Computed values

Formula & Symmetry & Case & Theory & Remark & Result \\
\hline
Zr₂PdMn₃Al₂ & #156 & ε_biax = +1.6% in the (101̄0) plane, all other strains zero & SevenNet-0 (machine-learned potential) & - & energy relative to the unstrained structure 5.476 meV per atom; ⟨σ∥⟩ (tension positive) 3.066 GPa \\
HfSnS₂Te₂ & #74 & - & r2SCAN & - & distance from tellurium to the furthest atom in its first coordination sphere 2.911 Å \\
WNb₂Cr₂N₅ & #44 & - & HSE06 & doubtful: it includes the strain energy of another functional's geometry & ΔEf -0.67 eV per atom \\
Ga3AlN3P & Ima2 & - & PBEsol+D3(BJ) & doubtful: it includes the strain energy of another functional's geometry & ΔE relative to the R3m configuration 21.34 meV per atom \\
Hf₂SnS₆ & #164 & - & HSE06 & - & calculated min. direct gap 2.583 eV \\
Tl₂Al₃P₃S₃ & #25 & - & PET-OMat-S (machine-learned potential) & - & softest optical mode frequency at q = 0 (negative if unstable) 16.47 cm-1 \\
Ti₂Cr₂CN₃ & #35 & uniaxially strained by +1.5% along [001] & PBEsol+DMFT & - & highest long-lived on-site d-electron moment in the paramagnetic (PM) phase 2.520 μ_B; max. instantaneous d moment 2.883 μ_B \\
Ni₉AuBi₂ & #123 & at the lattice parameters of Ni₉AuSn₂ & PBEsol & - & magnetic moment per atom 0.05 Bohr magnetons per atom \\
Ti5MoCu4 & P4/mmm & - & r2SCAN & - & magnetic moment per atom 0.33 Bohr magnetons per atom \\
ordered Li₀.₅Na₀.₅AlSe₂ & #38 & - & LAK & - & calculated bandgap 2.67 eV \\
Na₉NTe₃ & #221 & - & DD-RSH-CAM & - & calculated min. direct gap 1.863 eV \\
PbZnSSe & #160 & under 0.5 GPa & HSE06 & - & calculated min. direct gap 1.651 eV \\
LaPtPd₂Ga₂ & #65 & under biaxial strain of -1.2% in the (010) plane & mBEEF & - & density of states N(E) averaged over approximately EF ± 0.2 eV 0.445 states/eV per atom \\
lutetium(III) bromide & #176 & - & PBEsol+SOC & - & harmonic mean of the directional hole effective masses 0.709 m0 \\
Li₂SiSO₆ & #146 & - & PBE0+SOC & - & calculated min. direct gap 8.236 eV; G_VRH 70.19 GPa; Young's modulus (Voigt–Reuss–Hill average) 176.2 GPa; elastic stiffness constant C11 430.2 GPa; elastic stiffness constant C12 128.7 GPa; elastic stiffness constant C13 8.58 GPa \\
HfS2 & P63/mmc & - & r2SCAN+D3(BJ) & - & cell volume per atom 22.1 Å³ per atom \\